Compound	Symmetry	Method	avg. NN distance at the Cd site (6 neighbors) [angstrom]
monoclinic Cd4S3Te	C2/m	r2SCAN	2.823
monoclinic Cd2Sn4S3Te3	Pm	PBEsol	2.918